Simulation summary

compound & case & functional & remark & thermodynamic energy threshold E_thr at 0 K [eV] \\
\hline
the gas-phase dissociative electron attachment e⁻ + GeS → Ge⁻ + S & - & PBE0-D3(BJ)//ωB97X-D3(BJ) & not checked against measurements & 4.25 \\
electron-induced fragmentation of gas-phase NO into O⁺, a neutral nitrogen atom and 2 outgoing electrons & - & PBE0-D3(BJ)//ωB97X-D3(BJ) & not checked against measurements & 20.34 \\
dissociative electron capture by gaseous IrH2 to give IrH⁻ and atomic hydrogen & - & r²SCAN-D4//ωB97X-D3(BJ) & not checked against measurements & 1.82 \\
the gas-phase ion-pair formation e⁻ + AlMe(NH3) → Al(NH3)⁺ + CH3⁻ + e⁻ & - & B2GP-PLYP-D3(BJ)//ωB97X-D3(BJ) & not checked against measurements & 7.82 \\
gas-phase dissociative ionization e⁻ + InH(OMe) → In(OMe)⁺ + H + 2 e⁻ & - & PBE0-D3(BJ)//ωB97X-D3(BJ) & not checked against measurements & 9.02 \\
gas-phase electron-impact dissociative ionization e + Nb(O)H → NbO⁺ + H + 2e & - & ωB97M-V//ωB97X-D3(BJ) & not checked against measurements & 9.76 \\
the gas-phase dissociative ionization e⁻ + CuCp → Cu⁺ + Cp + 2 e⁻ & - & r²SCAN-D4//ωB97X-D3(BJ) & not checked against measurements & 10.49 \\
dissociative electron capture by gaseous RuO2F2 to give RuOF2⁻ and atomic oxygen & - & B2GP-PLYP-D3(BJ)//ωB97X-D3(BJ) & not checked against measurements; spin-contaminated & 1.60 \\
gas-phase dissociative ionization e⁻ + InMe(OEt) → InMe⁺ + OEt + 2 e⁻ & - & CCSD(T)//ωB97X-D3(BJ) & not checked against measurements; a structure keeps a stray imaginary mode & 9.28 \\
gas-phase dissociative ionization e⁻ + MoMe(CO)2 → Mo(CO)2⁺ + CH3 + 2 e⁻ & - & ωB97M-V//ωB97X-D3(BJ) & not checked against measurements & 9.20 \\
the gas-phase dissociative electron attachment e⁻ + SeH(SMe) → Se(SMe) + H⁻ & - & B2GP-PLYP-D3(BJ)//ωB97X-D3(BJ) & not checked against measurements & 2.15 \\
Nb(NH2)2⁺ + NH2 + 2e⁻ channel in electron ionization of gas-phase Nb(NH2)3 & - & r²SCAN-D4//ωB97X-D3(BJ) & not checked against measurements & 10.04 \\
gas-phase ion-pair formation e⁻ + SnH(OMe) → SnH⁺ + OCH3⁻ + e⁻ & - & PBE0-D3(BJ)//ωB97X-D3(BJ) & not checked against measurements & 9.08 \\
the gas-phase dissociative ionization e⁻ + W(O)Me2 → WMe2 + O⁺ + 2 e⁻ & - & r²SCAN-D4//ωB97X-D3(BJ) & not checked against measurements; a ground state's spin is unsure & 21.42 \\
electron-impact ion-pair formation of Pd⁺ and Cl⁻ from gas-phase PdCl & - & PBE0-D3(BJ)//ωB97X-D3(BJ) & not checked against measurements & 7.74 \\
dissociative electron capture by gaseous ReF3 to give ReF2 + F⁻ & - & r²SCAN-D4//ωB97X-D3(BJ) & not checked against measurements & 1.61 \\
gas-phase dissociative electron attachment e⁻ + InMe(SiH3) → InMe + SiH3⁻ & - & CCSD(T)//ωB97X-D3(BJ) & not checked against measurements & -0.36 \\
the gas-phase dissociative electron attachment e⁻ + Ta(NEt2)3 → Ta(NEt2)2⁻ + NEt2 & - & PBE0-D3(BJ)//ωB97X-D3(BJ) & not checked against measurements; a ground state's spin is unsure & 3.41 \\
OH⁻ + Mo(OH)2 fragmentation channel in DEA to gaseous Mo(OH)3 & - & B2GP-PLYP-D3(BJ)//ωB97X-D3(BJ) & not checked against measurements & 2.73 \\
gas-phase dissociative electron attachment e⁻ + Te(NMe2)2 → Te(NMe2)⁻ + NMe2 & - & B2GP-PLYP-D3(BJ)//ωB97X-D3(BJ) & not checked against measurements & 0.20 \\
electron-induced dipolar dissociation of gaseous BHF2 into F⁻ and BHF⁺ & - & r²SCAN-D4//ωB97X-D3(BJ) & not checked against measurements & 12.12 \\
dissociative electron capture by gaseous ReO2Br to give ReOBr⁻ and atomic oxygen & - & B2GP-PLYP-D3(BJ)//ωB97X-D3(BJ) & not checked against measurements & 4.91 \\
gas-phase dissociative ionization e⁻ + MeNO2 → CH2NO2 + H⁺ + 2 e⁻ & parent molecule: nitromethane & PBE0-D3(BJ)//ωB97X-D3(BJ) & - & 17.77 \\
the gas-phase dissociative ionization e⁻ + SbH2(NHMe) → SbH(NHMe) + H⁺ + 2 e⁻ & - & B2GP-PLYP-D3(BJ)//ωB97X-D3(BJ) & not checked against measurements & 16.18 \\
gas-phase electron-impact dissociative ionization e + InCl3(NH3) → InCl2(NH3)⁺ + Cl + 2e & - & PBE0-D3(BJ)//ωB97X-D3(BJ) & not checked against measurements & 10.93 \\
gas-phase ion-pair formation e⁻ + AlH(OtBu) → AlH⁻ + OtBu⁺ (rearranged) + e⁻ & - & CCSD(T)//ωB97X-D3(BJ) & not checked against measurements & 9.26 \\
electron-attachment-induced SiCl3 loss from gas-phase Ge(SiCl3)Cl3 giving GeCl3⁻ & - & B2GP-PLYP-D3(BJ)//ωB97X-D3(BJ) & not checked against measurements & -0.82 \\
gas-phase fragmentation of SnCl3(NiPr2) into separated NiPr2⁺ (isomerized) and SnCl3⁻ ions by inelastic electron scattering & - & r²SCAN-D4//ωB97X-D3(BJ) & not checked against measurements & 3.48 \\
electron-impact ion-pair formation of Nb⁺ and F⁻ from gas-phase NbF & - & CCSD(T)//ωB97X-D3(BJ) & not checked against measurements; an atom's spin-orbit lowering may be too small & 9.32 \\
dissociative electron capture by gaseous ReI2 to give ReI⁻ and atomic iodine & - & CCSD(T)//ωB97X-D3(BJ) & not checked against measurements & 1.31 \\
gas-phase electron-impact dissociative ionization e + PbS2 → PbS⁺ + S + 2e & - & B2GP-PLYP-D3(BJ)//ωB97X-D3(BJ) & not checked against measurements & 10.53 \\
polar dissociation of an isolated AgCl(PH3) molecule to AgCl⁻ and PH3⁺ by electron impact & - & ωB97M-V//ωB97X-D3(BJ) & not checked against measurements & 9.66 \\